{"formula": "reaction Co(CO)(NO)(OH2)(g) + e⁻ → Co(CO)(NO)⁻(g) + H2O⁺(g) + e⁻", "xc": "PBE0-D3(BJ)//ωB97X-D3(BJ)", "remark": "not checked against measurements", "thermochemical threshold at 0 K [eV]": 11.61}
{"formula": "gas-phase electron-impact dissociative ionization IrCl3(OH) + e⁻ → OH⁺ + IrCl3 + 2e⁻", "xc": "r2SCAN-D4//ωB97X-D3(BJ)", "remark": "not checked against measurements", "thermochemical threshold at 0 K [eV]": 15.82}
{"formula": "dissociative ionization of gas-phase TeOBr by electron impact to give TeO⁺ + Br + 2e⁻", "xc": "B2GP-PLYP-D3(BJ)//ωB97X-D3(BJ)", "remark": "not checked against measurements", "thermochemical threshold at 0 K [eV]": 11.07}
{"formula": "non-resonant production of the fragment ion pair P⁺ + SH⁻ by electron impact on gaseous P(SH)", "xc": "PBE0-D3(BJ)//ωB97X-D3(BJ)", "remark": "not checked against measurements; a ground state's spin is unsure", "thermochemical threshold at 0 K [eV]": 11.19}
{"formula": "gas-phase DEA reaction PF2Br + e⁻ → PFBr + F⁻", "xc": "ωB97M-V//ωB97X-D3(BJ)", "remark": "not checked against measurements", "thermochemical threshold at 0 K [eV]": 1.96}
{"formula": "gas-phase ion-pair formation e⁻ + Cu(hfac)(vtms) → Cu(vtms)⁺ (rearranged) + hfac⁻ + e⁻", "case": "hfac: hexafluoroacetylacetonato, vtms: vinyltrimethylsilane", "xc": "ωB97M-V//ωB97X-D3(BJ)", "remark": "not checked against measurements", "thermochemical threshold at 0 K [eV]": 6.47}
{"formula": "gas-phase dissociative electron attachment e⁻ + Mn(MeCp)(CO)2 → Mn(CO)2 + MeCp⁻", "xc": "ωB97M-V//ωB97X-D3(BJ)", "remark": "not checked against measurements; a ground state's spin is unsure", "thermochemical threshold at 0 K [eV]": 2.11}
{"formula": "gas-phase ion-pair formation e⁻ + GeHMe2Cl → GeHMeCl⁺ + CH3⁻ + e⁻", "xc": "ωB97M-V//ωB97X-D3(BJ)", "remark": "not checked against measurements", "thermochemical threshold at 0 K [eV]": 10.72}